compound	symmetry	case	functional	calculated band gap E_g [eV]
Ra2ZnTeO6	Fm-3m, No. 225	-	DFT-HSE06	2.2
Ti2SiP	P6_3/mmc, No. 194	-	DFT-r2SCAN	0.0
Ac2AsTe	P63/mmc	-	DFT-PBEsol	0.0
LaMo2B6	Immm	-	DFT-r2SCAN	0.0
La3In3SnTe7	R3, No. 146	-	DFT-HSE06	1.2
VSbO4	Cc, No. 9	start: r²SCAN	GW (G0W0@r2SCAN)	2.8
TaBeB	P-6m2, No. 187	-	DFT-r2SCAN	0.0
TlSiH2Br	P21/m	-	r2SCAN+rVV10	2.2
ZnB2O4	C2, No. 5	-	r2SCAN+rVV10	4.6
Pb2(CN2)S	C2/m, No. 12	-	r2SCAN+rVV10	1.7
Y2ScS2	I4/mmm, No. 139	-	DFT-r2SCAN	0.0
NiIn2	I4/mcm, No. 140	-	DFT-r2SCAN	0.0